formula	symmetry	case	experimental value	theory	result
NbTa₃P₄	Pm	-	-	SCAN	calculated band gap 0.00 eV
Li₆CdCl₈	Fm-3m	-	-	RPBE	volume 20.6 Å³ per atom
K₄PbTe₃	I4/mcm	-	-	LDA	calculated smallest direct gap 0.842 eV
HfO₂	Pca2₁	+2% strain along [100], no Poisson relaxation	-	PBEsol	mean distance to the nearest neighbour 2.057 Å; shortest distance from Hf to its first shell of neighbours 2.030 Å; longest distance from Hf to its first shell of neighbours 2.271 Å
MoSe2	-	sheet, -1.2% uniaxial strain in its plane, at right angles to a shortest lattice vector	-	rSCAN	ionization potential 5.58 eV
AlCu₂InO₄	P-3m1	-	-	PBE	bulk modulus 138 GPa
Be	P6₃/mmc	-	bulk modulus 115 GPa (polycrystal, grade I-701-H)	rev-vdW-DF2	bulk modulus 121 GPa
CuAu-ordered Ga₂AsSb	-	+4.5% uniaxial strain parallel to [001]	-	PBE	energy relative to the unstrained cell 10.13 meV/atom